DFT results

| crystal | symmetry | case | theory | remark | surface energy per unit area [J/m²] | measured |
|---|---|---|---|---|---|---|
| orthorhombic HfZrO4 | No. 59 | (010) facet, 5.4 Å film | PBE | doubtful: it includes the strain energy of another functional's geometry | 1.68 | - |
| TiGeO4 | Cmmm | (010) surface, 6.5 Å film | PBE | - | 0.58 | - |
| tetragonal CuNiAl | No. 107 | (100) facet, 4.4 Å film | PET-OMat-S (machine-learned potential) | - | 1.95 | - |
| NiZnSe2 | R-3m | (11-20) surface, 7.2 Å film | PBE | - | 0.49 | - |
| tetragonal NdRh2Si2 | No. 139 | (100) facet, 6.0 Å film | PBEsol | - | 2.04 | - |
| trigonal AlBN2 | No. 156 | (11-20) facet, 4.3 Å film | PBE | - | 1.33 | - |
| ε-Cu3Sn | No. 59 | (100) facet, 8.4 Å film | PBE+D3 | doubtful: it includes the strain energy of another functional's geometry | 1.40 | - |
| SrCo2As2 | I4/mmm | (101) surface, 7.5 Å film | RPBE | doubtful: it includes the strain energy of another functional's geometry | 0.70 | - |
| monoclinic Au6Ag | No. 12 | (001) facet, 6.4 Å film | PBEsol | - | 1.23 | - |
| Ni2AuIn2 | P3m1 | (11-20) surface, 4.3 Å film | PBEsol | - | 1.13 | - |
| monoclinic Ru2GaBi | No. 4 | (001) facet, 15.2 Å film | PBEsol | - | 1.00 | - |
| orthorhombic Ni2GaAs | No. 31 | (100) facet, 5.1 Å film | PBEsol | - | 1.57 | - |
| tetragonal Hf3TiC2N2 | No. 99 | (110) facet, 4.5 Å film | PET-OMAD-S (machine-learned potential) | - | 1.62 | - |
| TiNiSi-type MnCoSi | - | (100) facet, 5.7 Å film | CHGNet 0.3.0 (machine-learned potential) | - | 1.30 | - |
| CaPd2As2 | I4/mmm | (100) surface, 8.6 Å film | PBEsol | - | 0.92 | - |
| B1 MgO | - | (110) facet, 13.4 Å film | rigid-ion Morse (force field) | - | 2.02 | MgO (Fm-3m): mean surface energy 1.2 J/m² (approximate) |
| PdNiSi2 | Pmn21 | (100) surface, 8.5 Å film | PBEsol | - | 1.81 | - |
| orthorhombic WMoSi4 | No. 67 | (110) facet, 5.9 Å film | PBEsol | - | 2.75 | - |
| tetragonal Ti2CN | No. 123 | (110) facet, 6.4 Å film | PBEsol | - | 1.67 | - |
| α-Fe | - | (001) facet, 4.2 Å film | MEAM (force field) | - | 2.53 | Fe (bcc, Im-3m): mean surface energy 2.1 J/m² |
| orthorhombic MoPt2 | No. 71 | (001) facet, 8.3 Å film | PBEsol | - | 2.66 | - |
| Mg3ZnO4 | C2/m | (010) surface, 7.5 Å film | PET-OMAD-S+D3(BJ) (machine-learned potential) | - | 2.63 | - |
| NiAs-type SnCu | - | (10-10) facet, 3.6 Å film | r2SCAN | - | 0.71 | - |
| hexagonal SrAuBi | No. 194 | (11-20) facet, 4.9 Å film | PBE | - | 0.50 | - |